r²SCAN + T-matrix and Boltzmann transport predicts that interstitial Cu in 3C-SiC (F-43m) (charge +1, no free-carrier scattering) (remark: this method missed its lab check on dopants that give free carriers; the defect's scattering is probably a little low; may not be converged in the phonon mesh) has a lattice thermal conductivity at 300 K (1e17 defects/cm³) of 502 W/(m K), a lattice thermal conductivity at 300 K (1e18 defects/cm³) of 480 W/(m K), a lattice thermal conductivity at 300 K (1e19 defects/cm³) of 395 W/(m K) and a lattice thermal conductivity at 300 K (1e20 defects/cm³) of 226 W/(m K).